DFT results

We ran r2SCAN on the (110) surface of Co2NbGa (space group Fm-3m) and found that its work function is 4.4 eV.
When the (20-1) surface of Nd2OsSi2 (space group C2/m) is calculated with r2SCAN+rVV10, the work function is 2.7 eV.